Computed values

hexagonal Ba₃Ca₃As₂P₄ (P6̄2m, No. 189)
functional: PET-OMat-S+D3(BJ) (machine-learned potential)
formation energy per atom: -1.06 eV atom⁻¹

tetragonal cadmium(II) oxide (CdO) (I4/m, No. 87), neutral point defect Vac_{O}, 24-atom cell
functional: DFT-r2SCAN
average outward displacement of the defect's nearest neighbors: -0.151 angstrom
maximum atomic displacement in the host lattice: 0.366 angstrom

Ti2Pd2InSb (Fdd2), Sn substituting for In, 1 in 4
functional: DFT-HSE06
calculated ε(lowest unoccupied) − ε(highest occupied): 0.000 eV

monoclinic AgCdInSe₃ (Cm, No. 8)
functional: DFT-HSE06
formation energy per atom: -0.61 eV atom⁻¹

tetragonal Ti₄Ru₂NiPtBi₄ (I4̄, No. 82)
functional: DFT-HSE06
excess enthalpy over a mechanical mixture of I4̄2d Ti₂RuNiBi₂ and I4̄2d Ti₂RuPtBi₂: -0.173 meV/atom

monoclinic Sr₁₂Si₃GeO₄ (Pm, No. 6)
functional: DFT-r2SCAN
CBM effective mass: 0.19 m_e

tetragonal Zr₃Fe₂Cu (110) (P4/mmm, No. 123), 8.8 Å film
functional: DFT-HSE06
calculated band gap: 0.00 eV

CoGe2 (C2/m), (100) surface, 14.4 Å film
functional: DFT-PBEsol
surface formation energy: 1.25 J m-2